isolated Ag⁰–Ir⁰ atom pair, lowest-energy state found, zero impact parameter, as a function of c.m. collision energy by scalar-relativistic CCSD(T) (remark: not checked against measurements; lacks spin-orbit coupling, which matters here) => apsis of the collision at 1 eV 2.024 Å, apsis of the collision at 3 eV 1.920 Å, apsis of the collision at 10 eV 1.726 Å, apsis of the collision at 30 eV 1.491 Å, apsis of the collision at 100 eV 1.220 Å
an isolated pair of neutral Mg and Lu atoms, lowest electronic state found, spin-unrestricted by scalar-relativistic CCSD(T) (remark: unlike r2SCAN's) => net number of unpaired spins at a separation of 2 Å 3, net number of unpaired spins at a separation of 2.2 Å 3, net number of unpaired spins at a separation of 2.4 Å 1
OH⁻ attack on the phosphosilicate glass (PSG) model cluster PO(OH)2-OSi(OH)3 in water with rupture of the P–O bond, 3 further explicit waters, etchant at 1 mol/L, an alternative to the lowest path found, dissociative path by ωB97M-V/C-PCM//B3LYP-D4 (remark: this method missed its lab check; rough, as a constrained structure stands in for a saddle) => Gibbs free energy of activation ΔG‡ at 25 °C for the greatest climb from the reactants or any previously reached minimum 138.0 kJ/mol
(Ca, Zr)-codoped w-GaN with Ca on 8.33% and Zr on 8.33% of cation sites, (0001) thin film under 0% biaxial strain, one quasirandom Ga40Ca4Zr4N48 supercell, monodomain state by DFT-LDA (remark: not checked against measurements) => piezoelectric tensor element e33 1.20 C m⁻², piezoelectric tensor element e31 -0.51 C m⁻², piezoelectric tensor element e15 -0.35 C m⁻², effective e31 of a clamped film -0.97 C m⁻²
amorphous multicomponent oxide with In, Ga and Zn cations in a mole ratio of 2:2:1, O atom (bonded to 2 Ga and 1 Zn at 1.87 to 2.10 Å), quenched sample no. 2, free of defects by HSE06 on r2SCAN geometries (remark: such values missed their lab check; a learned potential made the glass) => oxygen-17 quadrupolar coupling C_Q 5.20 MHz
a-InGaZnO4 cooled at a rate of 3 × 10¹² K/s, 12 O atoms (those within 4 Å of the defect) at an O vacancy (charge +2; the missing O was bonded to 2 Ga and 1 Zn; nearest metals Ga at 1.9 Å, Zn at 1.9 Å, Ga at 2.0 Å, Zn at 3.2 Å and Zn at 3.3 Å) by r2SCAN meta-GGA (remark: not checked against measurements; a learned potential made the glass; without the cell's charged background, about 0.2 eV higher per unit of positive charge) => average initial-state O 1s BE shift vs. the same atoms in the defect-free cell -0.04 eV
clean molybdenum (110) surface, ordered monolayer of the carboxylic acid C7H6O2 (R-COOH → RCOO* + ½ H2, R = phenyl) by rev-vdW-DF2 (remark: this kind of calculation missed its lab check; at one density or more, a carboxylate has bent over, and binds through its carbon too) => packing density with the lowest energy per molecule among 3.58, 4.09 and 4.77 3.58 molecules/nm²
supported Mo_5 cluster on the θ-TaN(0001) surface with a complete NH layer in the next N positions, unreacted with the surface by RPBE (remark: the same calculation in r2SCAN+rVV10 missed its lab check; a much lower form may have been missed; rests on an intact structure that is metastable against reacting with the surface; an idealized termination) => energy of the heaped or upright form less the flat-lying form -3.51 eV
gas-phase reaction W(SiMe3)Cl5 → WCl5 + SiMe3 by a collision-limit estimate on ωB97M-V//PBE0-D3(BJ) (remark: not checked against measurements; spin-orbit coupling is treated only roughly) => upper-bound log10 k(p→∞) at 200 °C, with k in s⁻¹ 3.0, upper-bound log10 k(p→∞) at 300 °C, with k in s⁻¹ 5.7, upper-bound log10 k(p→∞) at 400 °C, with k in s⁻¹ 7.7
Si3N4/GaN(1-100) interface, Si atom (bonded to 4 N at 1.74 to 1.81 Å; 5.2 Å into the amorphous Si3N4 from the interface) in a stack by r2SCAN ΔSCF on HSE06 geometries (remark: atoms' shifts narrowly missed their lab check; one small model of the interface; the frozen core made Si's shifts 12% too large in test molecules) => Si 2p BE shift (reference: mean peak position inside the amorphous Si3N4 film) 0.37 eV
otherwise H-covered Si(001)-2×1, band of the bend of GeH bonded to Ge and two Si (2 modes per cell) at the reacting site after the step SnH4(g) → SnH3* + H* (at the two atoms of one dimer (bare Ge and bare Ge)), 2.4 nm² cell by rev-vdW-DF2 (remark: not checked against measurements; the product may have lower forms) => IIR per cell (E ⊥ surface) 0.8 km/mol
diamond-cubic Ge [Fd-3m], Br on Ge's site by r2SCAN meta-GGA => bromine Bader net charge at a total defect charge of +2 -0.44 e, bromine Bader net charge at a total defect charge of +1 -0.42 e, bromine Bader net charge at a total defect charge of 0 -0.46 e, bromine Bader net charge at a total defect charge of -1 -0.55 e